Simulation summary

With PBEsol, we obtain for a (001)-oriented inverse trirutile Cr2TeO6 surface (9.1 Å thick film) a largest on-site spin moment of 2.468 μ_B.
With SOGGA, we obtain for V2O3F3 in #1 a largest on-site spin moment of 0.591 μ_B.
Calculations on AlMnY3S7 in #173 with PBEsol+SOC (remark: not the ground state) yield a largest on-site spin moment of 4.157 μ_B and a largest orbital moment magnitude on any atom of 0.005 μ_B.
With HSE06, we obtain for uranium oxytelluride in #129 a largest on-site spin moment of 1.722 μ_B. When it is measured, the ordered moment is 2.7 μB (for U, 78 K).
With LDA, we obtain for PdIn15Sb16 in #217 (remark: doubtful) a largest on-site spin moment of 0.002 μ_B.
Calculations on MnSr3N3 in #63 with TASK yield a largest on-site spin moment of 2.148 μ_B.
With HSE06, we obtain for MoNa2Cl6 in #162 a largest on-site spin moment of 1.713 μ_B.
With r2SCAN, we obtain for PuNa2Cl6 in #12 (remark: doubtful: the run may have ended in a false, metastable or unconverged electronic or spin state) a largest on-site spin moment of 4.347 μ_B.
With rVV10, we obtain for a sheet of VPt4S3Se7 in Cm (1 layer) a largest on-site spin moment of 1.163 μ_B.
Calculations on a (11-20)-oriented MnNaCs2H6 surface in #164 (9.3 Å thick film) with r2SCAN yield a largest on-site spin moment of 1.730 μ_B.
With HISS, we obtain for the (010) surface of AgTl2CrCl6 in C2/m (10.3 Å film) a largest on-site spin moment of 2.850 μ_B.
Calculations on MnLaSbO6 in #149 with HSE06 yield a largest on-site spin moment of 2.759 μ_B.
Calculations on Cr2MnZnF8 in C2/m with vdW-DF2 (remark: not the ground state) yield a largest on-site spin moment of 4.562 μ_B.
With HSE06, we obtain for SrAgCrTe3 in P21/m a largest on-site spin moment of 3.508 μ_B.
Calculations on ZrMnAgS4 in #74 with LDA (remark: not the ground state) yield a largest on-site spin moment of 3.741 μ_B.
Calculations on the (110) surface of TiCo2Sn in P4/mmm (8.7 Å film) with v2-sregTM (remark: doubtful) yield a largest on-site spin moment of 0.920 μ_B.